DFT results

Calculations on an ordered monolayer of C6H6O (R-OH → RO* + ½ H2, R = phenyl) on bare Mo(110) (3.58 molecules per nm², 1 per cell) with r2SCAN+rVV10 on rev-vdW-DF2 geometries (remark: not checked against measurements; a ring has leant over, and binds through its carbons) yield an energy of reaction per attached molecule starting from the unfunctionalised substrate and the gas (negative if downhill) of -2.13 eV. Calculations on an ordered monolayer of the phosphonic acid C4H11O3P (R-PO(OH)2 → RPO3H* + ½ H2, R = butyl) on bare RuAl(110) (3.19 molecules per nm², 2 per cell) with optB88-vdW on rev-vdW-DF2 geometries (remark: not checked against measurements; r2SCAN+rVV10's magnetism here may be an artefact) yield an energy of reaction per attached molecule starting from the unfunctionalised substrate and the gas (negative if downhill) of -2.52 eV.